DFT results

compound & symmetry & theory & distance between the nearest terbium and oxygen atoms [Å] & distance between the nearest lanthanum and oxygen atoms [Å] & distance between the nearest lithium and selenium atoms [Å] \\
\hline
TbLaLi₂O₂Se₂ & P4mm & r²SCAN & 2.27 & 2.36 & 2.53 \\